Crystal & Space group & System & Method & Remark & Result \\
\hline
gaseous Si(iPr)F3 & - & name: trifluoro(isopropyl)silane & ωB97M-V without VV10//ωB97X-D3(BJ) & not checked against measurements & static isotropic electronic polarizability α_iso 8.90 Å³ \\
Si2N2O & Cmc21 & vacancy of Si, charge +1, spin 1/2, about C1 symmetry, nucleus: O with 1 Si at 1.64 Å, with the most spin & DD-PBE0 on HSE06 geometries & the state is in doubt & a_iso(¹⁷O) -41.0 MHz; anisotropic ¹⁷O hyperfine coupling constant b (A∥ = a + 2b) -124 MHz; CQ(¹⁷O) -13.9 MHz; ∫(ρ↑ − ρ↓) dV over the atom's Voronoi cell 0.827 electrons \\
Cu(100) slab, initially bare, with Cl surface coverage of 7.9 atoms per square nanometre & - & removal of one surface atom as CuCl2(g), 1.01 nm² cell & r2SCAN+rVV10 & not checked against measurements; an upper bound & removal energy at the easiest site found, with any ligands taken from the surface 4.66 eV \\
amorphous In-Ga-Zn oxide (In:Ga:Zn = 2:1:3) & - & O atom (bonded to 1 Ga and 2 Zn; to 2 Ga and 1 Zn without the defect; 1.61 Å from the defect) at interstitial H (charge -1; as a hydroxyl; nearest metals Ga at 2.4 Å, Zn at 2.5 Å, Zn at 2.5 Å, In at 2.5 Å and Zn at 2.6 Å) & LAK on r2SCAN geometries & such values missed their lab check; a learned potential made the glass; it may ionize in a larger cell; metals trap two of the electrons, and in HSE06 such forms are almost never as stable as charge +1; includes a lasting rearrangement of the glass & C_Q(¹⁷O) 3.34 MHz \\